Calculated properties

When tetragonal Zr4PtIn2Ga (space group #139) is calculated with HSE06, the theoretical VBM–CBM gap is 0.00 eV.

We ran HSEsol on Ag8In3Sn (space group R3m) and found that its theoretical VBM–CBM gap is 0.00 eV.

We ran MACE-MPA-0 (machine-learned potential) on tetragonal CuCo3Al2 (space group #123) and found that its lowest zone-center optical phonon frequency (negative if imaginary) is 147.2 cm^-1.

When trigonal InAl3N2P2 (space group #156) is calculated with OFR2, the average volume per atom is 16.1 Å³ per atom.

We ran LDA on CrZn6Ga6 (space group C2/m) and found that its magnetization M is 0.20 μ_B/atom.

We ran PBEsol on tetragonal Rb2NaSbO4 (space group #82) and found that its bulk modulus B is 31 GPa.

We ran SevenNet-0 (machine-learned potential) on trigonal Al3SbAs2 (space group #164) (P-3m1 order with 17% unlike pairs) and found that its energy measured from that of the P-3m1 ordering with an unlike-pair fraction of 33% is 3.236 meV atom⁻¹.

We ran LAK on tetragonal Tl2NbSCl5 (space group #107) (remark: doubtful: it includes the strain energy of another functional's geometry) and found that its ΔE_f is -1.48 eV/atom.